Within PET-MAD-S 1.6 (machine-learned potential), RuRh$_3$Al$_4$ (space group Im-3m) is found to have a bulk modulus K of 185 GPa.